Compound  Functional  W Hirshfeld charge (first reactant) [e]  Length of the hydrogen–chlorine bond that reacts in the second reactant [angstrom]  MBO(H–Cl) for the reacting bond in the second reactant
gas-phase addition W((CH3)3CN)2(N(CH3)2)2 + HCl → W((CH3)3CNH)((CH3)3CN)(N(CH3)2)2Cl  ωB97X-D3(BJ)  0.65  1.28  0.99